First-principles data

The reaction C2H5* → C2H5(g) (desorption of a radical) at a surface In atom on otherwise adsorbate-free InSb(110) surface (nothing adsorbed on one neighboring Sb, simulation cell of 1.80 nm²) was studied in HSE06-D3(BJ)//r2SCAN+rVV10 (remark: not checked against measurements), where its energy of desorption equals 1.09 eV.